compound, case, method, remark, net Si growth per cycle at 400 °C [atoms/nm²], net Ti growth per cycle at 400 °C [atoms/nm²]
"thermal ALD of TiSi2 on Si-terminated C49-TiSi2(021) (axes a < c < b) from Ti(C6H6)2, then SiHCl3, then H2", "doses: 10 Pa for 2 s then 100 Pa for 10 s then 100 Pa for 10 s, with 5 s purges", a mean-field microkinetic model on r²SCAN+rVV10//rev-vdW-DF2 (worse than guessing on published processes), "this model missed its lab check; growth from the precursor alone may be false; the model has no sink for the precursor's carbon, so any that stays limits growth; some by-products' volatility is assumed; no growth of TiSi2, with solid SiC favoured; that may be false, as this functional puts deposition too far uphill; the lack of growth may be false, as a ligand can't leave in the model", -0.094, -0.047